r2SCAN ΔSCF on r2SCAN+rVV10 geometries gives a surface Hf atom (bonded to 6 O, and to O of the adsorbate; 1.3 Å below the adsorbate-free surface's top heavy atom) beside intact adsorbed H2O on clean monoclinic HfO2(-111) slab (surface coverage 0.76 nm⁻²) (remark: its lab check passed, but had no case like this; its calibration, in a metal, may not carry over; at best metastable, as a reacted form is lower; less sure for a transition metal in a compound) a core-level Hf 4f7/2 binding energy (from the vacuum level of the adsorbate-free surface, calibrated to one measured line) of 21.66 eV.